Computed values

Ba$_{2}$CrWNi$_{2}$As$_{4}$ in C222, 1:1 superlattice by r2SCAN -> density of states within about 0.4 eV of the Fermi level 0.416 states/eV per atom, spin polarisation near the Fermi level 45.79 %, largest spin moment on one atom 3.379 μB
HfZrIr$_{3}$Ni$_{3}$ in Pmmm, 2:2 superlattice by optPBE-vdW -> density of states within about 0.4 eV of the Fermi level 0.807 states/eV per atom
ordered PdAl$_{0.5}$Ga$_{0.5}$ in P4/mmm, 3:3 superlattice by LDA -> density of states within about 0.4 eV of the Fermi level 0.342 states/eV per atom
TiAg in Pmma by HISS -> density of states within about 0.4 eV of the Fermi level 0.535 states/eV per atom, spin polarisation near the Fermi level 2.03 %, largest spin moment on one atom 1.441 μB